First-principles data

When a free-standing [100] nanowire (d = 0.81 nm) of IrSi [Pnma] (wire stoichiometry Ir10Si10, 20 atoms in the 1D unit cell) is calculated with r2SCAN meta-GGA, the proportion of bulk bonds up to 2.89 Å long missing from the unrelaxed as-cut structure is 26 % and the undercoordinated atom fraction (as cut, before relaxation) is 75 %.